Simulation summary

* SmKO2 (space group R-3m): HSE06 volume 17.1 Å³ per atom
* W8B2C7 (space group R-3m): r2SCAN magnetic moment 0.00 μB per atom
* HfAc2SeS4 (space group Pmc21): r2SCAN+rVV10 volume 24.5 Å³ per atom
* CsBiS2 (space group R-3m): PBE formation energy -0.78 eV per atom
* Tb2Sr3Si3O12 (space group Pnma): r2SCAN density 5.21 g/cm³, energy above competing phases -19 meV/atom
* PdRuSb6 (space group C2/m): r2SCAN calculated band gap 0.00 eV
* B3PS3 (space group C2221): r2SCAN magnetic moment 0.00 μB per atom
* Al2Ga2Sm (space group I4/mmm): r2SCAN (remark: 4f moments left out) magnetic moment 0.00 μB per atom
* Cu2ZrSc2Si3 (space group Cmcm): PBE volume 16.3 Å³ per atom
* K2NaMoF6 (space group Fm-3m): HSE06 calculated band gap 4.32 eV
* CoVTa2B4 (space group Amm2): r2SCAN volume 10.0 Å³ per atom
* InLaS3 (space group Pnma): PBE density 5.20 g/cm³, cohesive energy 4.51 eV/atom; vs expt.: InLaS3 (orthorhombic, Pbam): density 4.58 g/cm³ (X-ray density)
* ferroelectric CsH2PO4: r2SCAN density 3.25 g/cm³, energy above competing phases -19 meV/atom, cohesive energy 4.48 eV/atom; vs expt.: CsH2PO4 (P21/m): density 3.304 g/cm³ (298 K)
* Sn2HgPtLu2 (space group R3m): HSE06 calculated band gap 0.29 eV
* Ho4B2O9 (space group C2): PBE (remark: 4f moments left out) magnetic moment 0.00 μB per atom
* MgCsPO4 (space group P-3): r2SCAN density 3.58 g/cm³, energy above competing phases 14 meV/atom, cohesive energy 5.16 eV/atom